Computed values

According to DLPNO-CCSD(T)/CBS//B3LYP-D4 plus ωB97M-V/SMD solvation, B–N bond breaking in the BN model cluster B(NH<sub>2</sub>)(OH)–NHB(NH<sub>2</sub>)<sub>2</sub> by HF in water (microsolvated by 3 extra waters, 1 mol/L etchant, associative route) (remark: this method missed its lab check; in ωB97M-V/SMD it lies below a neighboring minimum, so is no barrier from that side) has a Gibbs energy of the second transition state relative to the separated reactants (H transfer, 25 °C) of 14.1 kJ/mol and a Gibbs energy of the third transition state relative to the separated reactants (H transfer, 25 °C) of 14.9 kJ/mol. According to PBE0-D3(BJ)/SMD//B3LYP-D4, the oxidative attack of Br<sub>2</sub> on the Ga–P bond of the Ga(OH)<sub>2</sub>(H<sub>2</sub>O)–PH<sub>2</sub> cluster model of GaP in water (reactants plus 3 explicit H2O, etchant conc. 1 M, multistep oxidative route) (remark: this method missed its lab check; no saddle was found, so a constrained structure stands in for it; includes the metal's uptake of water; the metal may hold too few waters) has a Gibbs energy of the second transition state relative to the separated reactants (Ga-P breaks, 25 °C) of -151.2 kJ/mol.